{"formula": "CdS", "sg": "Cmc2_1, orthorhombic", "xc": "r2SCAN", "calculated E_gap [eV]": 1.63, "experiment": "CdS (wurtzite, zincblende): band gap 2.42 eV (300 K, direct)"}